Calculated properties

PBEsol predicts that tetragonal MoMn₃Pd₁₂ in P4/mmm (at 1.5 GPa) has a density of states within about 0.4 eV of the Fermi level of 0.869 states/eV per atom, a spin polarisation near the Fermi level of 20.37 % and a largest spin moment on one atom of 3.771 μB.
BEEF-vdW gives tetragonal Ca₂V₂Ni₁₁Pd in I4/mmm a density of states within about 0.4 eV of the Fermi level of 0.914 states/eV per atom.
r2SCAN gives monoclinic CoNiCu₃ in Cm (+3.6% shear strain between [001] and [010]) a density of states within about 0.4 eV of the Fermi level of 0.567 states/eV per atom, a spin polarisation near the Fermi level of -49.26 % and a largest spin moment on one atom of 1.966 μB.
r2SCAN gives tetragonal Sr₄Ir₄Ga₂SiGe in I4mm (+1.2% uniaxial strain along [100]) a density of states within about 0.4 eV of the Fermi level of 0.446 states/eV per atom, an energy relative to the unstrained cell of 1.556 meV/atom and a uniaxial stress, positive in tension of 1.798 GPa.
PBEsol predicts that monoclinic Hf₂TiPd₂Ni₂Sb₄ in Pm (at 4 GPa) has a density of states within about 0.4 eV of the Fermi level of 0.405 states/eV per atom.
PBEsol predicts that tetragonal CoRh₆Ag in P4/mmm (remark: not the ground state) has a density of states within about 0.4 eV of the Fermi level of 1.481 states/eV per atom, a shear modulus (Hill average) of 116.4 GPa, a Young's modulus (Hill average) of 302.2 GPa, a highest zone-centre vibration of the computed cell of 250.2 cm⁻¹, a largest spin moment on one atom of 1.779 μB and a Poisson's ratio (Hill average) of 0.298.
HSE03 gives orthorhombic Ti₁₂CO₃N₂ in Cmm2 a density of states within about 0.4 eV of the Fermi level of 0.423 states/eV per atom.
PBEsol gives orthorhombic Ni₄B₃ in Pnma (at 3 GPa) a density of states within about 0.4 eV of the Fermi level of 0.339 states/eV per atom.
r²SCAN+rVV10 predicts that Hf8Co4As3P in Cm has a density of states within about 0.4 eV of the Fermi level of 0.624 states/eV per atom.
mBEEF predicts that tetragonal Hf₂MnPt₉ in P4/mmm (spins alternating (110) planes) has a density of states within about 0.4 eV of the Fermi level of 0.506 states/eV per atom and a largest spin moment on one atom of 4.241 μB.
r2SCAN predicts that Nb4O5 in P42/nmc (-1.2% biaxial strain in the (100) plane) has a density of states within about 0.4 eV of the Fermi level of 0.272 states/eV per atom, an energy relative to the unstrained cell of 4.648 meV/atom and a mean in-plane stress, positive in tension of -5.098 GPa.
TASK gives CrN in I4/mmm (-1% uniaxial strain along [100]) a density of states within about 0.4 eV of the Fermi level of 0.277 states/eV per atom and a largest spin moment on one atom of 2.771 μB. Measurements on unstrained CrN (phase not stated) find an ordered moment of 2.4 μB (for Cr, 77 K).
PBEsol predicts that orthorhombic CoCu₄Al₇ in Cmm2 (at 16 GPa) has a density of states within about 0.4 eV of the Fermi level of 0.372 states/eV per atom.
r2SCAN predicts that trigonal Nb₃Co₈Pt in P3m1 (at 12 GPa) has a density of states within about 0.4 eV of the Fermi level of 1.097 states/eV per atom, a spin polarisation near the Fermi level of -26.72 % and a largest spin moment on one atom of 1.656 μB.
PBEsol gives orthorhombic La₂SbSe in Imma a density of states within about 0.4 eV of the Fermi level of 0.452 states/eV per atom and an energy relative to the R-3m order of 8.956 meV/atom.
r2SCAN gives cubic PtSbS in P2₁3 (at 2 GPa) a density of states within about 0.4 eV of the Fermi level of 0.401 states/eV per atom.
PBEsol gives tetragonal Cr₂MoAu₁₂ in I4/m a density of states within about 0.4 eV of the Fermi level of 0.615 states/eV per atom, a spin polarisation near the Fermi level of 48.24 % and a largest spin moment on one atom of 3.459 μB.
HSE06 predicts that ZrMo2SnSe8 in P2/m (at 4 GPa) has a density of states within about 0.4 eV of the Fermi level of 0.201 states/eV per atom.
r2SCAN predicts that W2MoCo2Ni7 in C2/m (-3% biaxial strain in the (010) plane) has a density of states within about 0.4 eV of the Fermi level of 0.962 states/eV per atom, an energy relative to the unstrained cell of 26.84 meV/atom and a mean in-plane stress, positive in tension of -11.15 GPa.
PBEsol predicts that tetragonal MoNi₉As₂ in P4/mmm has a density of states within about 0.4 eV of the Fermi level of 1.022 states/eV per atom.
mBEEF predicts that monoclinic Ta₂V₂CrRh in Cm has a density of states within about 0.4 eV of the Fermi level of 0.723 states/eV per atom.
SOGGA gives orthorhombic La₄GePTe₂ in Imma (Imma order with 62% unlike pairs) a density of states within about 0.4 eV of the Fermi level of 0.403 states/eV per atom.
rev-vdW-DF2 gives tetragonal SrMg₂Ir₄Si₄ in I4̄2m (at 5 GPa) a density of states within about 0.4 eV of the Fermi level of 0.372 states/eV per atom.
v2-sregTM predicts that orthorhombic YSe₅ in Cmcm has a density of states within about 0.4 eV of the Fermi level of 0.484 states/eV per atom.